{"compound": "WF6 adsorbed on bare Mo(110)", "system": "coverage 0.89 per nm², reacted: split into WF5 (on Mo) and F (on Mo), 1 W-F bond opened", "method": "r2SCAN+rVV10", "remark": "this method missed its lab check; other products may be lower", "energy change on reactive adsorption of the gas-phase molecule (negative if exothermic) [eV]": -3.77}
{"compound": "polar orthorhombic (Pca21) Hf₀.₅Zr₀.₅O₂ with Ca on 3.12% of the cation sites and compensating vacancies on 1.56% of the O sites", "system": "film orientation (111), -3% biaxial strain, Zr₁₆Hf₁₅CaO₆₃ simulation cell, one quasi-random structure", "method": "r2SCAN+rVV10", "mean Bader charge on Ca atoms [e]": 1.57, "mean Bader charge on Hf atoms [e]": 2.72, "mean Bader charge on Zr atoms [e]": 2.68, "mean Bader charge on O atoms [e]": -1.35}
{"compound": "amorphous SiO₂ surface bearing 4.1 OH groups per nm²", "system": "reaction [C11H19O2]* + Ru(tmm)(CO)3 → [C11H19O2]Ru(tmm)(CO)2* + CO (Ru(tmm)(CO)3 = tricarbonyl(trimethylenemethane)ruthenium) at a full inhibitor layer of 2,2,6,6-tetramethyl-3,5-heptanedione (enol) (bound by Hthd + OH* → C11H19O2* + H2O; 1.4 per nm²), 1.45 nm² periodic slab model", "method": "r2SCAN+rVV10", "remark": "not checked against measurements; an unconfirmed saddle; one patch of a glass that a learned potential made; the reference layer relaxed to a lower form; the slab has a lower form", "apparent activation energy relative to the separated reactants [eV]": 1.94, "ETS − EIS, with the adsorbed state as initial state (IS) [eV]": 2.49}
{"compound": "adatom of Au on free-standing monolayer MoS2 (2H) under 2% biaxial compression", "method": "HSE06 hybrid DFT", "remark": "not checked against measurements", "defect formation energy in the neutral charge state, with the Au chemical potential set by fcc Au [eV]": 2.49}
{"compound": "tetragonal ordered Ge₀.₂₅Si₀.₇₅", "space_group": "P-4m2, No. 115", "system": "C interstitial, atomically ordered alloy", "method": "r2SCAN with HSE06 band edges", "remark": "a lower state may be missing; a charge may not be stable; this method missed its lab check", "lowest stable charge state [e]": -1}
{"compound": "perovskite SrTiO3 with 6 Hf for Ti in 8 formula units", "system": "one quasi-random cell, stress-free, space group P21, pseudocubic axes a ≤ b ≤ c, single domain at 0 K and fixed strain", "method": "r2SCAN+rVV10 with PBEsol's Born charges and ε∞", "remark": "this method missed its lab check; the cell is polar, so this may be a frozen ferroelectric's response; omits the quantum motion that keeps real SrTiO3 non-polar", "average static dielectric constant": 37.4, "static relative permittivity along the a axis": 42.4, "static relative permittivity along the b axis": 40.0, "static relative permittivity along the c axis": 29.8}
{"compound": "dissociative electron ionisation of an isolated SnCl₃(OCH₂CF₃) molecule giving neutral SnCl₂(OCH₂CF₃), Cl⁺ and 2 outgoing electrons", "method": "r2SCAN-D4//ωB97X-D3(BJ)", "remark": "not checked against measurements", "0 K thermochemical threshold energy [eV]": 16.46}
{"compound": "amorphous mixed oxide of indium, gallium and zinc in the atomic proportions 2:1:1", "system": "O atom (bonded to 2 Ga and 1 Zn at 1.83 to 2.03 Å), defect-free, melt-quenched sample 7", "method": "LAK on r2SCAN geometries", "remark": "such values missed their lab check; a learned potential made the glass", "C_Q(¹⁷O) [MHz]": -4.01}
{"compound": "adsorption structure of NH₃ on bare, non-hydroxylated m-WO₃(001)", "system": "molecular adsorption, coverage 0.92 nm⁻²", "method": "r2SCAN+rVV10", "deformation energy of the surface [eV]": 0.28, "deformation energy of the adsorbate [eV]": 0.00, "adsorbate-surface interaction energy relative to the deformed fragments [eV]": -1.86, "E_ads,nl (nonlocal dispersion part of the adsorption energy) [eV]": -0.20, "change in vibrational zero-point energy (ZPE) due to adsorption [eV]": 0.14, "largest harmonic wavenumber of the adsorbed species [cm^-1]": 3547}
{"compound": "amorphous mixed oxide of indium, gallium and zinc in the atomic proportions 4:2:3", "system": "In atom (neighbours O at 2.05, 2.10, 2.14, 2.14 and 2.29 Å; nearest metal Ga at 2.95 Å; 4.74 Å from the defect) at an O vacancy (charge +1; the missing O was bonded to 1 In, 1 Ga and 2 Zn; nearest metals Ga at 1.7 Å, Zn at 2.1 Å, Zn at 2.2 Å, In at 2.4 Å and Zn at 3.5 Å)", "method": "r2SCAN meta-GGA", "remark": "a learned potential made the glass; this form is never the stable one in HSE06", "Ns↑ − Ns↓ in the atom's PAW sphere [electrons]": 0.004, "atomic p spin population (PAW sphere) [electrons]": 0.002, "d spin density integrated over the atom's PAW sphere [electrons]": 0.000}
{"compound": "diamond cubic Si", "space_group": "Fd-3m", "system": "Zn on Si's site next to interstitial O, charge -1, spin 1/2, about Cs symmetry, nucleus: Si with 4 Si at 2.36 to 2.37 Å, 3.87 Å from the atom with the most spin, mean of 2 alike", "method": "HSE06 hybrid DFT", "net unpaired spin inside the atomic Voronoi polyhedron [electrons]": 0.026, "Ns↑ − Ns↓ in the atom's PAW sphere [electrons]": 0.003, "PAW-sphere p spin population of the atom [electrons]": 0.010, "d-projected spin magnetization within the atom's PAW sphere [electrons]": 0.001}
{"compound": "non-crystalline InGaZnO₄", "system": "O atom (neighbours Zn at 1.93 Å (which has 4 O), In at 2.13 Å (5 O), In at 2.13 Å (5 O), Zn at 2.40 Å (6 O); 2.49 Å from the defect) at an O vacancy holding two H (charge +1; as two H on metals; the missing O was bonded to 1 Ga and 3 Zn; nearest metals Zn at 1.8 Å, Zn at 1.9 Å, Zn at 2.6 Å, Ga at 3.1 Å and In at 3.4 Å)", "method": "r2SCAN meta-GGA", "remark": "a learned potential made the glass; the structure isn't a minimum in HSE06; this form is never the stable one in HSE06", "Ns↑ − Ns↓ in the atom's PAW sphere [electrons]": 0.003, "atomic p spin population (PAW sphere) [electrons]": 0.094}
{"compound": "V_O + 2 H near the a-Al₂O₃/a-InGa₃Zn₂O₈ interface", "system": "4.9 Å into the a-InGa₃Zn₂O₈ from interface 1", "method": "TASK", "remark": "one site in one model; the glass itself may hold the carrier; the passivant doesn't stay bonded at the defect; a nearby site is lower; a lower state of another sort isn't counted; includes a wider rearrangement of the stack; an unsure charge correction; the same calculation in HSE06 missed its lab check", "(+4/+3) charge transition level above the a-InGa₃Zn₂O₈ VBM [eV]": 2.11}
{"compound": "glassy Al₂SiO₅", "system": "reaction Si-O + NH3 → Si-NH2 + H-O of one molecule with one Si-O bond, one typical site, d(Si–O) = 1.61 Å, ∠Si–O–Al = 150°, attacked Si coordination 4 O, leaving O coordination 1 Si + 1 Al", "method": "r2SCAN+rVV10", "remark": "this method missed its lab check on reaction energies; a learned potential made the glass; other bonds change too; the search is unsure in glasses with a metal; the attacked bond doesn't fully break", "ΔE_rxn (vs. free molecule + empty glass, negative = favourable) [eV]": 1.49}
{"compound": "clean W(110) compared with amorphous SiO₂ with an OH density of 4.1 nm⁻²", "system": "initial uptake of AlCl3 after the inhibitor aniline (100 Pa; a full layer wherever it stays), P_prec = 10 Pa", "method": "transition-state theory on rev-vdW-DF2//r2SCAN+rVV10 (no better than guessing on published processes)", "remark": "this method missed its lab check on sticking probabilities; first steps on ideal surfaces, not a film's selectivity; one patch of a glass that a learned potential made; the reference surface relaxed to a lower form; the slab has a lower form; this approach missed its lab check on selectivity; uptake on SiO2 may be too high; uptake on W(110) may be too high", "log10 of the uptake selectivity for W(110) over SiO₂ (ratio of rates) at 150 °C": 0.0, "log10 of the uptake selectivity for W(110) over SiO₂ (ratio of rates) at 250 °C": 0.0, "log10 of the uptake selectivity for W(110) over SiO₂ (ratio of rates) at 350 °C": 0.0}
{"compound": "zinc-blende GaP", "space_group": "F-43m", "system": "vacancy of Ga next to interstitial H, charge 0, C3v symmetry, local vibrational mode: the highest of 2, mainly a stretch of P-H", "method": "r2SCAN meta-GGA", "fractional contribution of the defect's hydrogen atom to the kinetic energy of the mode": 0.97, "fraction of the mode's kinetic energy on a P atom 1.41 Å from the defect's H atom": 0.03, "angle between ⟨111⟩ and the displacement of the defect H atom [deg]": 0}